Simulation summary

Task: estimate the PBE+U result for LiPdVF6 [P-31c].
Answer: average volume per atom 12.2 Å^3/atom

Q: What does DFT-PBE give for C40 WSi2 ((0001) in-plane biaxial strain of +2.4%, no out-of-plane cell relaxation)?
A: The avg. NN distance rNN is 2.595 Å, the smallest first-neighbour distance of tungsten is 2.608 Å and the maximum first-shell bond length around tungsten is 2.753 Å.

Task: estimate the DFT-PBE result for Sc4In3N7 [C2/m].
Answer: static dielectric constant 50.3

Task: estimate the MACE-MPA-0 (machine-learned potential) result for Pb2HfTiO6 [R3m].
Answer: lowest q = 0 optical phonon frequency ν_opt (minus sign if imaginary) -30.93 cm⁻¹

Q: What does DFT-PBEsol give for Sr2ZrRuO6 [I4/m]?
A: The magnetization M is 0.20 Bohr magnetons per atom.

Task: estimate the GLLB-SC result for Sc2Ge2Te5 [P-3m1].
Answer: electron band mass 0.48 m0

Task: estimate the PBE+D3(BJ) result for PbZnO2 [P4/nmm] ((001) plane strained biaxially by +1%).
Answer: lowest q = 0 optical phonon frequency ν_opt (minus sign if imaginary) 33.25 cm⁻¹

Task: estimate the DFT-PBE result for a freestanding sheet of AsSbSeTe2 (remark: without LO-TO splitting).
Answer: highest Γ-point phonon frequency 197 cm⁻¹

Task: estimate the DFT (LDA) result for In3BN4 [P3m1].
Answer: density ρ 6.714 g/cm³, avg. NN distance rNN 1.911 Å, lattice parameter along the a axis 3.289 Å, cell parameter along the c axis 10.86 Å and average nearest-neighbor distance at the 4-coordinate In site 2.090 Å

Task: estimate the MACE-MPA-0 (machine-learned potential) result for Cs2Tl2Br3Cl3 [Fmm2] (+0.8% uniaxial deformation along [010]).
Answer: strain energy 0.174 meV/atom and uniaxial stress (tension positive) 0.174 GPa

Task: estimate the DFT (LDA) result for Pb2ZrSnO6 [P4mm].
Answer: calculated energy gap 2.26 eV

Task: estimate the DFT-r2SCAN result for VTiNbO6 [Cm] (remark: doubtful: it includes the strain energy of another functional's geometry).
Answer: formation energy -2.96 eV per atom

Task: estimate the DFT-PBE result for Sr2NbTiO6 [P4/mmm] (+1% uniaxial deformation along [001]).
Answer: average volume per atom 12.9 Å^3/atom

Q: What does DFT-PBEsol give for Hf4N3 [I4/mmm] ((001) plane strained biaxially by -0.5%)?
A: The average volume per atom is 12.9 Å^3/atom.

Q: What does rev-vdW-DF2 give for TaSnS4 [P-6m2] (remark: without LO-TO splitting)?
A: The highest Γ-point phonon frequency is 378 cm⁻¹.

Q: What does DFT-PBE give for Sr2AlTaO6 [P4/mmm]?
A: The average volume per atom is 12.4 Å^3/atom.

Q: What does DFT-PBEsol give for In4AlAsSb4 [R-3m]?
A: The average volume per atom is 25.6 Å^3/atom.

Measurements on RbBr (Fm-3m) find a band gap of 7.4 eV (rocksalt).
Q: What does DFT-PBE give for B1 RbBr?
A: The calculated energy gap is 4.18 eV.

Task: estimate the DFT-PBE result for wurtzite SnC [P6_3mc] ((0001) plane strained biaxially by -0.75%).
Answer: lattice parameter along the a axis 3.564 Å, cell parameter along the c axis 5.894 Å, density ρ 6.697 g/cm³, avg. NN distance rNN 2.187 Å, smallest first-neighbour distance of carbon 2.187 Å and maximum first-shell bond length around carbon 2.205 Å

Task: estimate the rev-vdW-DF2 result for PtSiCSn [R3m] (P = 8 GPa) (remark: without LO-TO splitting).
Answer: highest Γ-point phonon frequency 798 cm⁻¹

Q: What does DFT-PBE give for IrPt3Si4 [Pm] (remark: without LO-TO splitting)?
A: The highest Γ-point phonon frequency is 416 cm⁻¹.

As measured, NaI (Fm-3m) has a band gap of 5.9 eV (rock salt, mostly low-temperature values).
Q: What does PBEsol0 give for NaI [Fm-3m]?
A: The calculated smallest direct gap is 5.254 eV.

Q: What does DFT-PBE give for CrW2CN2 [Amm2] (+1% uniaxial deformation along [100])?
A: The average volume per atom is 9.7 Å^3/atom.

Q: What does PBE+D3(BJ) give for Al2Se2ClBr [Pmm2] ((001) plane strained biaxially by +2.4%)?
A: The average volume per atom is 23.3 Å^3/atom.